compound, space group, system, functional, remark, E_vac − E_VBM [eV], measured
Cd4HgTe5, Cm, "(010) surface, film 9.2 angstroms in thickness", vdW-DF3-opt2, -, 5.36, -
tin(IV) oxide (SnO2), Pnma, "(001) surface, film 16.9 angstroms in thickness", DFT (PBEsol), -, 8.07, SnO2 (P42/mnm): ionisation energy = 8.6 eV
FeC6Sn2N6, P-3, "sheet, N = 2 layers", revTPSS, -, 5.39, -
lithium zirconium oxide (Li2ZrO3), Cmmm, "(100) surface, film 6.3 angstroms in thickness", DFT-LDA, -, 4.68, -
Ba2TiSe4, -, "(100) film, about 7 Å thick (on the ordered crystal's own axes)", HISS, doubtful: this k-mesh is coarse for a metal, 4.67, -
KCdBiCl6, P312, "(11-20) surface, film 13.8 angstroms in thickness", HSE12s, -, 8.00, -
WMoSeTe3, -, sheet, revTPSS, doubtful, 5.13, -
MgCdHg2Te4, R3m, "(11-20) surface, film 11.5 angstroms in thickness", rMS-RPBEl, -, 5.05, -